DFT results

Formula & Symmetry & Case & Functional & Result \\
\hline
rhombohedral iron cobalt silicide Fe$_3$CoSi$_4$ & R3 & - & PET-OMat-S (machine-learned potential) & shear modulus (Hill average) 127.2 GPa; Young's modulus (Hill average) 318.1 GPa; elastic constant C11 385.7 GPa; elastic constant C12 131.1 GPa; elastic constant C13 117.1 GPa; elastic constant C33 406.4 GPa \\
tetragonal Al2 As1 B1 P2 & I$\bar{4}$m2 & - & r2SCAN meta-GGA & shear modulus (Hill average) 61.29 GPa; Young's modulus (Hill average) 152.7 GPa; elastic constant C11 186.6 GPa; elastic constant C12 33.66 GPa; elastic constant C13 67.60 GPa \\
In2Sc3GaN6 & Pm & - & MACE-MPA-0+D3(BJ) (machine-learned potential) & shear modulus (Hill average) 109.5 GPa; Young's modulus (Hill average) 276.1 GPa; Poisson's ratio (Hill average) 0.261; longitudinal speed of sound in a polycrystal 7.336 km/s; transverse speed of sound in a polycrystal 4.173 km/s; elastic Debye temperature 613.5 K \\
orthorhombic Ta$_5$In$_3$ intermetallic & Cmmm & - & PET-OMAD-S (machine-learned potential) & shear modulus (Hill average) 64.10 GPa; Young's modulus (Hill average) 169.5 GPa; Poisson's ratio (Hill average) 0.323; longitudinal speed of sound in a polycrystal 4.187 km/s; transverse speed of sound in a polycrystal 2.143 km/s; elastic Debye temperature 269.9 K \\
Co9InSn2 & P-3m1 & - & MACE-MPA-0 (machine-learned potential) & shear modulus (Hill average) 40.72 GPa; Young's modulus (Hill average) 113.4 GPa; elastic constant C11 268.8 GPa; elastic constant C12 141.0 GPa; elastic constant C13 116.0 GPa; elastic constant C33 290.8 GPa \\
trigonal Mg2 Se3 Te1 Zn2 & P3m1 & - & DFT (PBEsol) & shear modulus (Hill average) 17.94 GPa; Young's modulus (Hill average) 48.15 GPa; elastic constant C11 75.42 GPa; elastic constant C12 38.56 GPa; elastic constant C13 33.55 GPa \\
tetragonal Ni$_6$PdCo intermetallic & P4/mmm & - & MACE-MPA-0 (machine-learned potential) & shear modulus (Hill average) 91.34 GPa; Young's modulus (Hill average) 238.6 GPa; elastic constant C11 343.4 GPa; elastic constant C12 102.0 GPa; elastic constant C13 170.3 GPa; elastic constant C33 276.5 GPa \\
orthorhombic yttrium nickel silicide Y$_2$Ni$_2$Si & Immm & - & MACE-MPA-0 (machine-learned potential) & shear modulus (Hill average) 39.15 GPa; Young's modulus (Hill average) 103.2 GPa; Poisson's ratio (Hill average) 0.318; longitudinal speed of sound in a polycrystal 4.959 km/s; transverse speed of sound in a polycrystal 2.564 km/s; elastic Debye temperature 325.9 K \\
HfBi & P213 & - & PET-OMAD-S (machine-learned potential) & shear modulus (Hill average) 32.68 GPa; Young's modulus (Hill average) 88.42 GPa; elastic constant C11 181.3 GPa; elastic constant C12 59.44 GPa; elastic constant C44 20.96 GPa; Poisson's ratio (Hill average) 0.353 \\
orthorhombic ordered Cd$_{0.6}$Hg$_{0.4}$Se & Imm2 & - & DFT (PBEsol) & shear modulus (Hill average) 14.94 GPa; Young's modulus (Hill average) 40.89 GPa; Poisson's ratio (Hill average) 0.369; longitudinal speed of sound in a polycrystal 3.302 km/s; transverse speed of sound in a polycrystal 1.505 km/s; elastic Debye temperature 165.3 K \\
monoclinic TaAu$_6$Ag intermetallic & C2/m & - & SevenNet-l3i5 (machine-learned potential) & shear modulus (Hill average) 16.48 GPa; Young's modulus (Hill average) 47.72 GPa; Poisson's ratio (Hill average) 0.448; longitudinal speed of sound in a polycrystal 3.186 km/s; transverse speed of sound in a polycrystal 0.982 km/s; elastic Debye temperature 127.4 K \\
rhombohedral Cd1 Mg3 S3 Te1 & R3m & - & DFT (PBEsol) & shear modulus (Hill average) 15.81 GPa; Young's modulus (Hill average) 43.06 GPa; elastic constant C11 77.84 GPa; elastic constant C12 41.46 GPa; elastic constant C13 36.76 GPa \\
orthorhombic Cu2 Ge1 Se4 Zn1 & Aem2 & - & PET-MAD-S 1.6 (machine-learned potential) & shear modulus (Hill average) 26.87 GPa; Young's modulus (Hill average) 70.50 GPa; highest zone-centre vibration of the computed cell 252.3 cm⁻¹; energy relative to the I-42m order 3.457 meV/atom; Poisson's ratio (Hill average) 0.312; longitudinal speed of sound in a polycrystal 4.219 km/s \\
orthorhombic calcium yttrium telluride Ca$_3$YTe$_4$ & Cmmm & - & PET-OMAD-S (machine-learned potential) & shear modulus (Hill average) 26.80 GPa; Young's modulus (Hill average) 65.95 GPa; Poisson's ratio (Hill average) 0.231; longitudinal speed of sound in a polycrystal 3.925 km/s; transverse speed of sound in a polycrystal 2.322 km/s; elastic Debye temperature 246.3 K \\
Sc3PSe2 & C2/c & - & MACE-MPA-0 (machine-learned potential) & shear modulus (Hill average) 50.59 GPa; Young's modulus (Hill average) 123.8 GPa; Poisson's ratio (Hill average) 0.224; longitudinal speed of sound in a polycrystal 5.616 km/s; transverse speed of sound in a polycrystal 3.350 km/s; elastic Debye temperature 407.5 K \\
orthorhombic LiNi$_2$ intermetallic & Pnma & cell parameters taken from MgNi$_2$ & MACE-MPA-0 (machine-learned potential) & shear modulus (Hill average) 30.61 GPa; Young's modulus (Hill average) 75.50 GPa; Poisson's ratio (Hill average) 0.233; longitudinal speed of sound in a polycrystal 4.053 km/s; transverse speed of sound in a polycrystal 2.391 km/s; elastic Debye temperature 336.7 K \\